Compound; Space group; Case; Theory; DOS within ~0.2 eV of E_F [states/eV per atom]; Spin polarisation near the Fermi level [%]; Largest atomic spin magnetic moment [μB]
Rh5Co; No. 164; +1% biaxial strain in the (0001) plane, other dimensions held; BEEF-vdW; 1.339; -8.97; 1.772